According to DFT (PBEsol), scandium monoselenide [P-6m2] has a near-Fermi-level density of states (DOS, window half-width ≈ 0.2 eV) of 1.361 states/eV per atom, a mean Fermi velocity ⟨v_F⟩ of 2.312 10⁵ m/s, an isotropically averaged Drude plasma energy of 3.782 eV, an intraband plasma frequency ω_p (E ∥ ab) of 3.946 eV, a c-axis Drude plasma frequency of 3.429 eV and an orientation-averaged ρλ product of 10.24 10⁻¹⁶ Ω m². According to r2SCAN meta-GGA, NbPt3 intermetallic [Pm-3m] (+1% biaxial strain in the (001) plane) has a near-Fermi-level density of states (DOS, window half-width ≈ 0.2 eV) of 1.285 states/eV per atom, a mean Fermi velocity ⟨v_F⟩ of 2.517 10⁵ m/s, an E_strained − E_unstrained of 2.903 meV per atom and an avg. in-plane stress (+ = tension) of 2.873 GPa. According to r2SCAN meta-GGA, CaLa2Ga3 intermetallic [P4/mmm] has a near-Fermi-level density of states (DOS, window half-width ≈ 0.2 eV) of 0.679 states/eV per atom. According to r2SCAN meta-GGA, the magnesium palladium antimonide Mg2Pd3Sb [P-3m1] has a near-Fermi-level density of states (DOS, window half-width ≈ 0.2 eV) of 0.327 states/eV per atom. According to r2SCAN meta-GGA, PdAu2AgIn intermetallic [P3m1] (on the lattice of CoAu2AgIn) has a near-Fermi-level density of states (DOS, window half-width ≈ 0.2 eV) of 0.322 states/eV per atom. According to r2SCAN meta-GGA, NbPd2Al intermetallic [P4/mmm] has a near-Fermi-level density of states (DOS, window half-width ≈ 0.2 eV) of 0.570 states/eV per atom and a mean Fermi velocity ⟨v_F⟩ of 4.896 10⁵ m/s. According to r²SCAN-L, ScMn5 intermetallic [F-43m] (remark: not the ground state) has a near-Fermi-level density of states (DOS, window half-width ≈ 0.2 eV) of 1.282 states/eV per atom, a spin polarization around the Fermi energy of -60.48 % and a largest local spin magnetic moment μ_spin of 4.006 Bohr magnetons. According to OFR2, cubic perovskite barium ruthenium trioxide [Pm-3m] (remark: doubtful) has a near-Fermi-level density of states (DOS, window half-width ≈ 0.2 eV) of 0.428 states/eV per atom and a largest local spin magnetic moment μ_spin of 1.277 Bohr magnetons. According to WC, C11b Ti2Pd (-1.5% biaxial strain in the (110) plane) has a near-Fermi-level density of states (DOS, window half-width ≈ 0.2 eV) of 0.619 states/eV per atom and a mean Fermi velocity ⟨v_F⟩ of 4.184 10⁵ m/s. At the TM level, the tantalum zirconium carbide Ta3ZrC4 [P-6m2] shows a near-Fermi-level density of states (DOS, window half-width ≈ 0.2 eV) of 0.437 states/eV per atom. According to r²SCAN+D3(BJ), HgSbP [Cm] (-1.6% uniaxial strain along [010]) has a near-Fermi-level density of states (DOS, window half-width ≈ 0.2 eV) of 0.050 states/eV per atom, an E_strained − E_unstrained of 1.305 meV per atom and a uniaxial stress (+ tensile, − compressive) of -0.989 GPa. According to optB88-vdW, W2PtPd3 [Pmm2] has a near-Fermi-level density of states (DOS, window half-width ≈ 0.2 eV) of 0.600 states/eV per atom. According to vdW-DF-C09, In3GaP3Bi [Pmm2] has a near-Fermi-level density of states (DOS, window half-width ≈ 0.2 eV) of 0.047 states/eV per atom. At the DFT-LDA level, the thallium rubidium sulfide Tl3RbS2 [P-4m2] (at 0.5 GPa) shows a near-Fermi-level density of states (DOS, window half-width ≈ 0.2 eV) of 0.061 states/eV per atom. At the HSE06 hybrid DFT level, MoAgNi2 intermetallic [I-4m2] shows a near-Fermi-level density of states (DOS, window half-width ≈ 0.2 eV) of 0.544 states/eV per atom, a mean Fermi velocity ⟨v_F⟩ of 4.059 10⁵ m/s, an isotropic shear modulus μ (Hill approximation) of 51.10 GPa, a polycrystalline Young's modulus (Hill) of 141.7 GPa, a stiffness matrix element C11 of 256.9 GPa and a stiffness matrix element C12 of 221.8 GPa. At the r²SCAN+rVV10 level, VMn2 intermetallic [C2/m] (on the lattice of VMo2) (remark: doubtful) shows a near-Fermi-level density of states (DOS, window half-width ≈ 0.2 eV) of 0.634 states/eV per atom, a spin polarization around the Fermi energy of -30.91 % and a largest local spin magnetic moment μ_spin of 3.576 Bohr magnetons. According to WC, TaRuPtNi intermetallic [Pmmm] has a near-Fermi-level density of states (DOS, window half-width ≈ 0.2 eV) of 0.785 states/eV per atom and a mean Fermi velocity ⟨v_F⟩ of 2.798 10⁵ m/s. According to r2SCAN meta-GGA, moly disilicide [P4/mmm] has a near-Fermi-level density of states (DOS, window half-width ≈ 0.2 eV) of 0.580 states/eV per atom, an isotropically averaged Drude plasma energy of 7.412 eV, an intraband plasma frequency ω_p (E ∥ ab) of 6.862 eV, a c-axis Drude plasma frequency of 8.405 eV, an orientation-averaged ρλ product of 7.294 10⁻¹⁶ Ω m² and a resistivity–mean free path product in the basal plane of 8.610 10⁻¹⁶ Ω m². At the HSE06 hybrid DFT level, Sn2C3Si3 [R3m] shows a near-Fermi-level density of states (DOS, window half-width ≈ 0.2 eV) of 0.193 states/eV per atom. At the rVV10 level, Cr4Ru [I4/m] (+1% biaxial strain in the (001) plane) shows a near-Fermi-level density of states (DOS, window half-width ≈ 0.2 eV) of 1.203 states/eV per atom. According to optB88-vdW, MgZr3 intermetallic [Cmcm] has a near-Fermi-level density of states (DOS, window half-width ≈ 0.2 eV) of 1.199 states/eV per atom. According to DFT (PBEsol), BaMg2Cu2 intermetallic [I4/mmm] (-1.5% uniaxial strain along [001]) has a near-Fermi-level density of states (DOS, window half-width ≈ 0.2 eV) of 0.580 states/eV per atom and a uniaxial stress (+ tensile, − compressive) of -0.469 GPa. At the r2SCAN meta-GGA level, NiAs-type IrSn (at 3 GPa) shows a near-Fermi-level density of states (DOS, window half-width ≈ 0.2 eV) of 0.354 states/eV per atom and a mean Fermi velocity ⟨v_F⟩ of 8.554 10⁵ m/s. According to AM05, the rubidium tantalum fluoride RbTaF3 [Pm-3m] (-2.25% biaxial strain in the (001) plane, other dimensions held) has a near-Fermi-level density of states (DOS, window half-width ≈ 0.2 eV) of 1.020 states/eV per atom.